[B2GP-PLYP-D3(BJ)//ωB97X-D3(BJ)] Co(CO)3(NO)(g) dissociating to Co(CO)2(NO)(g) and CO(g) (remark: not checked against measurements): bond dissociation energy (BDE) at 0 K = 1.64 eV
[B2GP-PLYP-D3(BJ)//ωB97X-D3(BJ)] HfClBr2 → HfBr2 + Cl (gas phase) (remark: not checked against measurements): bond dissociation energy (BDE) at 0 K = 5.20 eV
[B2GP-PLYP-D3(BJ)//ωB97X-D3(BJ)] AsHBr → AsBr + H (gas phase) (remark: not checked against measurements): bond dissociation energy (BDE) at 0 K = 2.66 eV
[B2GP-PLYP-D3(BJ)//ωB97X-D3(BJ)] SiF3(NCO)(g) dissociating to SiF3(g) and NCO(g) (remark: not checked against measurements): bond dissociation energy (BDE) at 0 K = 5.55 eV
[r2SCAN-D4//ωB97X-D3(BJ)] SiCl2I → SiCl2 + I (gas phase) (remark: not checked against measurements): bond dissociation energy (BDE) at 0 K = 1.70 eV
[ωB97M-V//ωB97X-D3(BJ)] gas-phase dissociation MeNO2 → CH2NO2 + H, parent molecule: nitromethane (remark: not checked against measurements): bond dissociation energy (BDE) at 0 K = 4.29 eV
[r2SCAN-D4//ωB97X-D3(BJ)] GeF4 → GeF3 + F (gas phase) (remark: not checked against measurements): bond dissociation energy (BDE) at 0 K = 5.16 eV
[ωB97M-V//ωB97X-D3(BJ)] LaCl3(NH3) → LaCl2(NH3) + Cl (gas phase) (remark: not checked against measurements): bond dissociation energy (BDE) at 0 K = 5.67 eV
[PBE0-D3(BJ)//ωB97X-D3(BJ)] vapor-phase Re(NH2) splitting into one rhenium atom and NH2 (remark: not checked against measurements): bond dissociation energy (BDE) at 0 K = 2.74 eV
[PBE0-D3(BJ)//ωB97X-D3(BJ)] gas-phase dissociation 1-C4F8 → CF2CFCF2 + CF3, parent molecule: octafluoro-1-butene (remark: not checked against measurements): bond dissociation energy (BDE) at 0 K = 3.37 eV
[PBE0-D3(BJ)//ωB97X-D3(BJ)] InH2Br → InHBr + H (gas phase) (remark: not checked against measurements): bond dissociation energy (BDE) at 0 K = 2.77 eV
[B2GP-PLYP-D3(BJ)//ωB97X-D3(BJ)] CrOCl3 → CrCl3 + O (gas phase) (remark: not checked against measurements; spin-contaminated): bond dissociation energy (BDE) at 0 K = 3.81 eV
[ωB97M-V//ωB97X-D3(BJ)] the gas-phase dissociation Pt(acac)2 → Pt(acac) + acac, acac: acetylacetonato (remark: not checked against measurements): bond dissociation energy (BDE) at 0 K = 4.74 eV
[r2SCAN-D4//ωB97X-D3(BJ)] CBr2I → CBr2 + I (gas phase) (remark: not checked against measurements): bond dissociation energy (BDE) at 0 K = 1.85 eV
[r2SCAN-D4//ωB97X-D3(BJ)] gas-phase dissociation C5Me5H → C5Me5 + H, parent molecule: pentamethylcyclopentadiene (remark: not checked against measurements): bond dissociation energy (BDE) at 0 K = 3.06 eV
[B2GP-PLYP-D3(BJ)//ωB97X-D3(BJ)] CoHF2 → CoF2 + H (gas phase) (remark: not checked against measurements; spin-contaminated): bond dissociation energy (BDE) at 0 K = 0.89 eV